According to r2SCAN with HSE06 band edges, a Mg_Al center in chalcopyrite AlGaN2 (remark: further charges may be stable) has an ε(0/-1) − E_v of 0.83 eV and an E_c − ε(0/-1) of 3.40 eV.
At the r2SCAN with HSE06 band edges level, a Si_Al center in monoclinic NbAlO4 (remark: further charges may be stable) shows an ε(+1/0) − E_v of 3.75 eV and an E_c − ε(+1/0) of 0.92 eV.